First-principles data

NbS [P4/nmm, #129] was studied in SevenNet-0 (machine-learned potential), where its C44 equals 28.43 GPa, its ν (Hill average) equals 0.337, its longitudinal sound speed in the polycrystalline material equals 4.350 km/s, its polycrystalline transverse sound velocity equals 2.159 km/s and its θ_D^el equals 283.9 K.
Within PET-OMat-S (machine-learned potential), Ca2TiS2Se2 [I4/mmm, #139] is found to have a C44 of 18.95 GPa, a ν (Hill average) of 0.318, a longitudinal sound speed in the polycrystalline material of 5.143 km/s, a polycrystalline transverse sound velocity of 2.657 km/s and a θ_D^el of 309.1 K.
Zn3Hg2STe4 [R3m, #160] was studied in PET-OMat-S (machine-learned potential), where its C44 equals 16.17 GPa, its ν (Hill average) equals 0.324, its longitudinal sound speed in the polycrystalline material equals 3.134 km/s, its polycrystalline transverse sound velocity equals 1.600 km/s and its θ_D^el equals 170.8 K.
CdHg2Zn2Se5 [R3m] was studied in MACE-MPA-0+D3(BJ) (machine-learned potential), where its C44 equals 10.89 GPa, its ν (Hill average) equals 0.374, its longitudinal sound speed in the polycrystalline material equals 3.282 km/s, its polycrystalline transverse sound velocity equals 1.472 km/s and its θ_D^el equals 165.7 K.